First-principles data

| Formula | Space group | Case | Method | Remark | Surface energy [J/m²] |
|---|---|---|---|---|---|
| (100)-oriented AuInAsCl surface | Pmn2_1 | d_slab = 6.1 Å | PBE | - | -0.09 |
| (11-20)-oriented ordered Cd0.5Zn0.5O surface | P3m1 | d_slab = 8.4 Å | r2SCAN | doubtful: it includes the strain energy of another functional's geometry | 0.84 |
| (001)-oriented wolframite indium tantalate surface | P2/c | d_slab = 7.8 Å | r2SCAN+rVV10 | - | 1.79 |
| AgGaO2 (silver gallium oxide) | P3m1 | (11-20)-oriented surface, d_slab = 7.7 Å | LDA | - | 0.10 |
| (10-10)-oriented Mg5Au surface | R32 | d_slab = 4.6 Å | PET-MAD-S 1.6 (machine-learned potential) | - | 0.82 |
| CrB4 (chromium tetraboride) | Immm | (110)-oriented surface, d_slab = 9.7 Å | PBE | doubtful: it includes the strain energy of another functional's geometry | 2.59 |
| (11-20)-oriented ordered Mg0.5Zn0.5O surface | P3m1 | d_slab = 8.2 Å | SevenNet-l3i5+D3(BJ) (machine-learned potential) | - | 1.43 |
| (001)-oriented rock salt titanium mononitride surface | Fm-3m | d_slab = 8.4 Å | WC | doubtful: it includes the strain energy of another functional's geometry | 1.53 |
| (11-20)-oriented CoCu surface | P-6m2 | d_slab = 4.9 Å | PBE | doubtful: it includes the strain energy of another functional's geometry | 2.48 |
| CdSnS2 | P4/mmm | (110) surface, 8.4 Å film | PET-OMat-S (machine-learned potential) | - | 0.19 |
| (010)-oriented Li2PdO2 surface | Immm | d_slab = 3.8 Å | PBE | - | 0.73 |
| (11-20)-oriented MgBC surface | P-6m2 | d_slab = 7.1 Å | PBE | doubtful: it includes the strain energy of another functional's geometry | 1.44 |